Calculated properties

With r2SCAN, we obtain for pyrochlore calcium pyrotantalate a high-frequency relative permittivity used in polaron modelling of 4.48, a zero-frequency permittivity ε(0) used in polaron modelling of 61.6 and a mean longitudinal optical phonon energy ħω_LO of 77 meV.

Calculations on monoclinic aluminum selenide [Cc, No. 9] with r2SCAN yield a high-frequency relative permittivity used in polaron modelling of 5.34, a zero-frequency permittivity ε(0) used in polaron modelling of 8.4 and a mean longitudinal optical phonon energy ħω_LO of 34 meV.